First-principles data

| crystal | symmetry | system | theory | minimum Cr–Cr separation [Å] |
|---|---|---|---|---|
| Ta4CrCo7 | P2/m, #10 | dopants far apart | DFT (PBEsol) | 4.695 |